Calculated properties

Mn at the Σ11 (113)[11̄0] STGB in fcc Cu, 1.18 solute atoms/nm²; GGA-PBEsol (remark: the same calculation in r2SCAN missed its lab check); min. E_seg, E(most stable segregation site) − E(most stable site in bulk Cu): -0.07 eV